{"formula": "CdMg3TeSSe2", "sg": "No. 38", "xc": "HISS+SOC", "calculated E_g^dir [eV]": 2.275}